| formula | space group | system | functional | result |
|---|---|---|---|---|
| BaMg<sub>2</sub>Bi<sub>2</sub> | P-3m1 | start: r²SCAN | G0W0@r2SCAN | least direct gap by G0W0 from r2SCAN 1.36 eV; excess of the least direct gap over the band gap by G0W0 from r2SCAN 0.00 eV |
| Li<sub>2</sub>LaAlSe<sub>4</sub> | I-42m | - | r²SCAN | electronic permittivity 6.17; lowest optical vibration at Γ 83 cm⁻¹; highest vibration at Γ, with the longitudinal shift 407 cm⁻¹; mean frequency of the polar vibrations 100 cm⁻¹ |